First-principles data

With r²SCAN, we obtain for Sr<sub>3</sub>PtGa<sub>10</sub>O<sub>20</sub> (strontium platinum gallium oxide) in C2/m a Ga–O nearest-neighbor distance of 1.81 angstrom, a Pt–O nearest-neighbor distance of 2.00 angstrom and a Sr–O nearest-neighbor distance of 2.45 angstrom.
Calculations on Cs<sub>6</sub>PbBr<sub>8</sub> (cesium lead bromide) in R-3 with r²SCAN+rVV10 yield a Pb–Br nearest-neighbor distance of 3.04 angstrom and a Cs–Br nearest-neighbor distance of 3.59 angstrom.
Calculations on Ba<sub>2</sub>MgPt<sub>4</sub>Zn<sub>3</sub> intermetallic in P-4m2 with r²SCAN yield a Pt–Zn nearest-neighbor distance of 2.56 angstrom, a Mg–Pt nearest-neighbor distance of 2.66 angstrom and a Ba–Zn nearest-neighbor distance of 3.36 angstrom.
With r²SCAN, we obtain for La2RhIn6Sn2 in P4/mmm a Rh–In nearest-neighbor distance of 2.78 angstrom, a distance between nearest indium atoms of 2.93 angstrom and a La–Sn nearest-neighbor distance of 3.34 angstrom.
With r²SCAN+rVV10, we obtain for UCr₂K₂Se₆ in No. 12 a Cr–Se nearest-neighbor distance of 2.57 angstrom, a U–Se nearest-neighbor distance of 2.81 angstrom and a K–Se nearest-neighbor distance of 3.21 angstrom.
With r²SCAN, we obtain for AgPdTe (silver palladium telluride) in P4/nmm a Pd–Te nearest-neighbor distance of 2.78 angstrom and an Ag–Te nearest-neighbor distance of 2.84 angstrom.
Calculations on SrAg<sub>6</sub>Al<sub>6</sub> intermetallic in Immm with r²SCAN yield an Ag–Al nearest-neighbor distance of 2.70 angstrom, a distance between nearest aluminum atoms of 2.70 angstrom and a Sr–Ag nearest-neighbor distance of 3.14 angstrom.
Calculations on Hf2AgIn3 in P4/mmm with r²SCAN yield an Ag–In nearest-neighbor distance of 3.00 angstrom and a Hf–In nearest-neighbor distance of 3.10 angstrom.
Calculations on Ag<sub>3</sub>Al<sub>2</sub>F<sub>9</sub> (silver aluminum fluoride) in R-3c with r²SCAN yield an Al–F nearest-neighbor distance of 1.74 angstrom and an Ag–F nearest-neighbor distance of 2.66 angstrom.
With r²SCAN+rVV10, we obtain for Cs<sub>3</sub>Eu<sub>2</sub>Cl<sub>9</sub> (cesium europium chloride) in P-3m1 a Eu–Cl nearest-neighbor distance of 2.59 angstrom and a Cs–Cl nearest-neighbor distance of 3.70 angstrom.
With r²SCAN, we obtain for La4Cu3Au in Pmm2 a distance between nearest copper atoms of 2.75 angstrom, a Cu–Au nearest-neighbor distance of 2.87 angstrom, a La–Cu nearest-neighbor distance of 2.96 angstrom and a La–Au nearest-neighbor distance of 3.14 angstrom.
Calculations on Ag<sub>2</sub>BiGeS<sub>4</sub> in Pmn2<sub>1</sub> with r²SCAN+rVV10 yield a Ge–S nearest-neighbor distance of 2.22 angstrom, an Ag–S nearest-neighbor distance of 2.51 angstrom and a Bi–S nearest-neighbor distance of 2.63 angstrom.
With r²SCAN, we obtain for Mg3Hf2NbN6 in C2/m a Nb–N nearest-neighbor distance of 2.15 angstrom, a Hf–N nearest-neighbor distance of 2.19 angstrom and a Mg–N nearest-neighbor distance of 2.22 angstrom.
With r²SCAN, we obtain for CaCu2GaAl in Imm2 a Cu–Al nearest-neighbor distance of 2.44 angstrom, a Cu–Ga nearest-neighbor distance of 2.44 angstrom and a Ca–Cu nearest-neighbor distance of 3.05 angstrom.
Calculations on SrAmHfTiO<sub>6</sub> in F-43m with r²SCAN+U yield a Ti–O nearest-neighbor distance of 1.96 angstrom, a Hf–O nearest-neighbor distance of 2.06 angstrom, an Am–O nearest-neighbor distance of 2.84 angstrom and a Sr–O nearest-neighbor distance of 2.84 angstrom.
Calculations on K<sub>3</sub>PaGe<sub>2</sub>Se<sub>6</sub> in C2/m with r²SCAN+rVV10 yield a Pa–Se nearest-neighbor distance of 2.78 angstrom, a Ge–Se nearest-neighbor distance of 2.85 angstrom and a K–Se nearest-neighbor distance of 3.26 angstrom.